Simulation summary

DFT (r2SCAN) run on La3AgSnS7(10-10) surface [P63, no. 173], outermost layer S, subsurface S and La finished: filled surface states above valence top = 0.15 eV, tensile surface stress averaged over directions = 0.9 N/m
r2SCAN+U run on SrNi2V2O8(1 1 0) surface [I41cd, no. 110], outermost layer a half-occupied layer of O, subsurface O (out of NiV2O4), NiV2O3 (out of NiV2O4), a half-occupied layer of O, O, Sr2Ni2O2, O and 2 O finished: filled surface states above valence top = 0.96 eV, tensile surface stress averaged over directions = 0.1 N/m